Calculated properties

Formula; Symmetry; Case; Functional; Mean outward shift of the defect site's first shell of neighbours [Å]; Largest shift of a host atom [Å]
Pd2Ag2Al; I4/mmm; neutral Ag vacancy, 25-atom cell; r2SCAN meta-GGA; -0.027; 0.041